Computed values

formula, system, method, remark, transition level above valence band of ZnO (+2/0) [eV]
single O vacancy near where noncrystalline Al2O3 meets the (11-20) face of ZnO, "0.6 Å from interface 2 on the ZnO side, at a site with 1 Al and 3 Zn nearest neighbours", HISS, one site in one model; the same calculation in HSE06 missed its lab check, 3.16